Computed values

Al2GaIn3N6 [P3m1], +2.4% equibiaxial strain in (0001)
functional: DD-r2SCANH
computed VBM–CBM gap: 2.00 eV

Sc2InF7 [Cmmm]
functional: hybrid DFT (HSE06)
computed VBM–CBM gap: 4.86 eV

Al5P3As2 [Imm2], 2 GPa
functional: GW (G₀W₀@r2SCAN)
computed VBM–CBM gap: 2.08 eV

MoW4Nb [C2/m], +1.5% axial strain in the [010] direction
functional: DFT-PBEsol
computed VBM–CBM gap: 0.00 eV

AlNiSc2 [Pmm2]
functional: HISS
computed VBM–CBM gap: 0.00 eV

CaSrPBr [R3m], constrained to the SrCaAsBr lattice
functional: DFT (LDA)
computed VBM–CBM gap: 1.52 eV

SnGeSi2O8 [Cmm2]
functional: DFT-PBEsol
computed VBM–CBM gap: 2.39 eV

NaTlS2 [P-6m2]
functional: DFT (LDA)
remark: doubtful: the gap is so narrow that the bands may be crossed or inverted
computed VBM–CBM gap: 0.08 eV

NaAlS2 [I-4m2]
functional: DFT (r2SCAN)
computed VBM–CBM gap: 3.16 eV

Li2PtIn [F-43m]
functional: BEEF-vdW
computed VBM–CBM gap: 0.00 eV

bismuthinite (Bi2S3) [Pnma]
functional: HSE06+D3(BJ)
computed VBM–CBM gap: 2.04 eV
experiment: band gap 1.3 eV (direct)

BiPdCe [P63/mmc]
functional: DFT (LDA)
computed VBM–CBM gap: 0.00 eV

MgSrSe2 [R-3m], +0.5% equibiaxial strain in (0001)
functional: hybrid DFT (HSE06)
computed VBM–CBM gap: 3.14 eV

NiRh2Ta [P4/mmm]
functional: DFT (LDA)
computed VBM–CBM gap: 0.00 eV

CuNi2Ru [P-6m2], -0.75% axial strain in the [1-100] direction
functional: hybrid DFT (HSE06)
computed VBM–CBM gap: 0.00 eV

MgBeCd4Se2Te4 [C2], +2% uniaxial strain along [010]
functional: optB88-vdW
computed VBM–CBM gap: 0.79 eV